Within r2SCAN+rVV10, Hg$_2$RhV$_2$S$_6$ (C2/m) is found to have a calculated band gap with SOC of 0.00 eV. Within HSE06 hybrid DFT, NaHgI (I4/mmm) is found to have a calculated band gap with SOC of 0.00 eV. SrIr$_2$Si$_2$ (Fddd) was studied in HSE06 hybrid DFT, where its calculated band gap with SOC equals 0.00 eV. Within r2SCAN meta-GGA, CaPt4Ga6 (P-6m2) is found to have a calculated band gap with SOC of 0.00 eV. Within r2SCAN+rVV10, Nb$_3$Te$_5$ (P1) is found to have a calculated band gap with SOC of 0.00 eV. Pd$_2$Au$_3$In$_3$ (P-62m) was studied in r2SCAN meta-GGA, where its calculated band gap with SOC equals 0.00 eV. Within r2SCAN meta-GGA, La$_2$PdPtZn$_4$ (Amm2) is found to have a calculated band gap with SOC of 0.00 eV. Au$_4$In$_3$Ge (Pmm2) was studied in r2SCAN meta-GGA, where its calculated band gap with SOC equals 0.00 eV.